Zn_Ga–V_As in CuAu-I ordered In0.5Ga0.5As (P-4m2, no. 115) (ordered model with indium and gallium on alternate (001) planes (actual alloy mostly disordered), defect charge +2) was studied in r2SCAN meta-GGA, where its average Bader charge of 2 As atoms 2.9 Å from the defect center equals -0.71 e, its Bader effective charge of an individual As atom at a distance of 3.1 Å from the defect center equals -0.71 e, its average Bader charge of 2 In atoms 3.9 Å from the defect center equals 0.66 e, its Bader effective charge of an individual Ga atom at a distance of 4.0 Å from the defect center equals 0.62 e, its Bader effective charge of an individual Ga atom at a distance of 4.3 Å from the defect center equals 0.69 e and its Bader effective charge of an individual In atom at a distance of 4.3 Å from the defect center equals 0.72 e. Mg_Ga–V_As in gallium(III) arsenide (GaAs) (charge state +2) was studied in r2SCAN meta-GGA, where its average Bader charge of 3 As atoms 3.1 Å from the defect center equals -0.99 e, its average Bader charge of 3 Ga atoms 3.7 Å from the defect center equals 0.60 e, its average Bader charge of 4 As atoms 4.3 Å from the defect center equals -0.65 e, its average Bader charge of 3 Ga atoms 4.9 Å from the defect center equals 0.67 e and its average Bader charge of 3 As atoms 5.2 Å from the defect center equals -0.66 e.